DFT results

At the r2SCAN shifted to the HSE06 gap level, Li6Hf2ZrN6 in P-31m shows a refractive index extrapolated to infinite wavelength of 2.50, an ε∞ of 6.23, a n(589 nm) of 2.63, a Δn(λ → ∞) of 0.262, a birefringence Δn at 589 nm of 0.323 and an Abbe number of 14.